Calculated properties

Formula & Case & Theory & Remark & Shortest Zr–O bond [Å] & Largest bonded Zr–O distance [Å] & Length of the Zr-I bond to the adsorbed species [Å] \\
\hline
hydroxylated (-111) face of monoclinic-phase ZrO2 bearing 4.5 bridging OH groups per square nanometer & surface Zr atom (bonded to 6 O, and to I of the adsorbate; 1.8 Å below the adsorbate-free surface's top heavy atom; one of 2 alike) beside reacted SiH2I2 (split into SiH2 (on O and Zr), I (on Zr) and I (with no bond to the surface)), coverage 0.75 per nm² & r2SCAN+rVV10 & other products may be lower & 2.07 & 2.21 & 3.17 \\